Computed values

A free-standing 2D crystal of InSbGeTe4 was studied in MS2 (remark: doubtful), where its ionization potential equals 4.79 eV.
Within r2SCAN, a sheet of W3MoS7Se (remark: doubtful) is found to have an ionization potential of 5.76 eV.
A sheet of HfZrTi2Se8 (+1% uniaxial strain in its plane, at right angles to a shortest lattice vector) was studied in MS2, where its ionization potential equals 5.54 eV.
A free-standing 2D crystal of InB3N2P2 was studied in LDA (remark: doubtful), where its ionization potential equals 5.06 eV.